Computed values

Task: estimate the r2SCAN+rVV10 result for Ba2CaGa2P4 (C2/m, no. 12).
Answer: minimum gallium–phosphorus bond distance d_min 2.30 Å, minimum calcium–phosphorus bond distance d_min 2.88 Å and minimum barium–phosphorus bond distance d_min 3.22 Å

Task: estimate the r2SCAN meta-GGA result for ErBi2O4Br (P4/mmm, no. 123).
Answer: minimum bismuth–oxygen bond distance d_min 2.23 Å, minimum erbium–oxygen bond distance d_min 2.36 Å and minimum bismuth–bromine bond distance d_min 3.48 Å

Task: estimate the r2SCAN meta-GGA result for Tl3V5O14 (P31m, no. 157).
Answer: minimum vanadium–oxygen bond distance d_min 1.60 Å and minimum thallium–oxygen bond distance d_min 2.86 Å

Task: estimate the r2SCAN+U result for GeVF5 (C2/c, no. 15).
Answer: minimum vanadium–fluorine bond distance d_min 1.89 Å and minimum germanium–fluorine bond distance d_min 1.90 Å

Q: What does r2SCAN+U give for La2Mo2O7 (I41/a, no. 88)?
A: The minimum molybdenum–oxygen bond distance d_min is 2.02 Å and the minimum lanthanum–oxygen bond distance d_min is 2.30 Å.

Q: What does r2SCAN meta-GGA give for gallium tantalate (C2/m, no. 12)?
A: The minimum tantalum–oxygen bond distance d_min is 1.79 Å and the minimum gallium–oxygen bond distance d_min is 1.89 Å.

Task: estimate the r2SCAN+rVV10 result for InSb2S4Cl (C2/m, no. 12).
Answer: minimum antimony–sulfur bond distance d_min 2.48 Å, minimum indium–sulfur bond distance d_min 2.54 Å and minimum indium–chlorine bond distance d_min 2.69 Å

Task: estimate the r2SCAN meta-GGA result for IrGeP (Pmn21, no. 31).
Answer: minimum iridium–phosphorus bond distance d_min 2.35 Å and minimum germanium–phosphorus bond distance d_min 2.38 Å

Q: What does r2SCAN+rVV10 give for BiAlBr6 (P-1, no. 2)?
A: The minimum aluminum–bromine bond distance d_min is 2.29 Å and the minimum bismuth–bromine bond distance d_min is 2.60 Å.

Q: What does r2SCAN+U give for Li2Co(SO4)2 (P21/c, no. 14)?
A: The minimum sulfur–oxygen bond distance d_min is 1.46 Å, the minimum lithium–oxygen bond distance d_min is 1.89 Å and the minimum cobalt–oxygen bond distance d_min is 2.08 Å.

Task: estimate the r2SCAN+rVV10 result for Na2SrMgBi2 (Pmc21, no. 26).
Answer: minimum magnesium–bismuth bond distance d_min 2.92 Å, minimum sodium–bismuth bond distance d_min 3.12 Å and minimum strontium–bismuth bond distance d_min 3.34 Å

Task: estimate the r2SCAN+rVV10 result for matlockite-type bismuth oxide bromide.
Answer: minimum bismuth–oxygen bond distance d_min 2.32 Å and minimum bismuth–bromine bond distance d_min 3.18 Å

Task: estimate the r2SCAN+rVV10 result for cesium silver bismuth chloride double perovskite.
Answer: minimum silver–chlorine bond distance d_min 2.66 Å, minimum bismuth–chlorine bond distance d_min 2.70 Å and minimum cesium–chlorine bond distance d_min 3.79 Å

Q: What does r2SCAN+rVV10 give for W2MoS6 (P3m1)?
A: The minimum molybdenum–sulfur bond distance d_min is 2.40 Å and the minimum tungsten–sulfur bond distance d_min is 2.41 Å.

Q: What does r2SCAN+rVV10 give for BiIn2Se4 (Imma, no. 74)?
A: The minimum indium–selenium bond distance d_min is 2.67 Å and the minimum bismuth–selenium bond distance d_min is 2.94 Å.

Task: estimate the r2SCAN meta-GGA result for BaAg2Hg2O4 (P4/nbm).
Answer: minimum mercury–oxygen bond distance d_min 2.01 Å, minimum silver–oxygen bond distance d_min 2.09 Å and minimum barium–oxygen bond distance d_min 2.87 Å